DFT results

At the PBEsol level, HfTiTa₆Si₄ in Amm2 shows a volume of 16.0 Å3/atom.